Computed values

| Compound | Space group | Method | Formation energy [eV/atom] |
|---|---|---|---|
| BeCuS2 | P-4m2 | r2SCAN+rVV10 | -0.73 |